DFT results

formula & space group & case & theory & remark & result \\
\hline
AcCl$_3$ (actinium trichloride) & P6$_3$/m, no. 176 & gap: HSE06, wavelength: 589, thickness: 500 & r2SCAN+rVV10 with independent particles and HSE06's gap & - & high-frequency dielectric constant ε$_∞$ in the independent-particle approximation 3.36 \\
YbCoSi$_3$ & I4mm, no. 107 & - & r2SCAN & - & crystallographic density D$_x$ 6.91 g/cm3; signed distance to the hull of all other phases (positive above) -5 meV atom⁻¹; cohesive energy E$_c$ 4.71 eV/atom; electronic DOS g(E$_F$) 0.45 per eV per atom \\
K$_2$Ca(CO$_3$)$_2$ & R$\bar{3}$m, no. 166 & - & r2SCAN & - & electronic part of the relative permittivity (ε$_{el}$) 2.47; min. optical phonon freq. 69 1/cm; highest phonon frequency at Γ with the non-analytical term correction 1558 1/cm; polar coupling factor 1/ε(∞) − 1/ε(0) 0.252 \\
NbMoSeS$_2$ & P2$_1$/m, no. 11 & compare: mixture & RPBE & - & RPBE equilibrium volume 19.13 Å³/atom; RPBE formation energy -0.762 eV/atom \\
PbBiTe & P3m1, no. 156 & - & r2SCAN+rVV10 & - & net magnetic moment μ 0.00 μB/atom \\
ordered SiI$_{0.5}$Br$_{0.5}$ & P3m1, no. 156 & - & r2SCAN+rVV10 & - & mean atomic volume 28.9 Å³/atom \\
AgSnF7 & Cm & - & r2SCAN & - & computed Kane parameter E$_p$ for the transition across the lowest direct bandgap 0.00 eV \\
ZrSn$_6$F$_{16}$ & C2/c, no. 15 & - & r2SCAN+rVV10 & - & ε(0) 20.0 \\
InCrF$_4$ & P4/mmm, no. 123 & - & r2SCAN & or more & effective electron mass m$_n$* in the direction of largest mass 50 m_e \\
CaZrPt & F-43m & - & PBEsol & - & mean atomic volume 23.9 Å³/atom \\
Li$_2$Zn$_2$In$_3$P$_5$ & I$\bar{4}$m2, no. 119 & - & r2SCAN+rVV10 & - & crystallographic density D$_x$ 4.36 g/cm3; signed distance to the hull of all other phases (positive above) 20 meV atom⁻¹; cohesive energy E$_c$ 3.17 eV/atom \\
ordered K$_{0.2}$Na$_{0.8}$Cl & I4/m, no. 87 & - & r2SCAN+rVV10 & - & crystallographic density D$_x$ 2.18 g/cm3; signed distance to the hull of all other phases (positive above) 24 meV atom⁻¹; cohesive energy E$_c$ 3.35 eV/atom \\
Y$_4$CuS$_3$ & I4/mmm, no. 139 & - & PBEsol with the coupling to phonons & - & electronic heat capacity coefficient γ$_{el}$ 18.33 mJ/(mol K²) \\
rock-salt barium monoxide & - & - & r2SCAN & - & computed Kane parameter E$_p$ for the transition across the lowest direct bandgap 0.00 eV \\
CuNi$_3$O$_4$ & I4/mmm, no. 139 & - & r2SCAN & - & crystallographic density D$_x$ 6.93 g/cm3; signed distance to the hull of all other phases (positive above) 60 meV atom⁻¹; cohesive energy E$_c$ 4.66 eV/atom; electronic DOS g(E$_F$) 0.45 per eV per atom \\
Ca$_2$IrSiI & R3m, no. 160 & - & r2SCAN & - & ΔE$_f$ -1.16 eV/atom \\